amorphous phase of InGaZnO4 (270 K/ps quench), O atom (bonded to 1 In, 1 Ga and 2 Zn at 1.84 to 2.18 Å), quenched, defect-free, sample ID 4 | LAK on r²SCAN geometries (remark: such values missed their lab check; a learned potential made the glass; the sign means little, as η is near 1) | NQCC C_Q for ¹⁷O: 2.36 MHz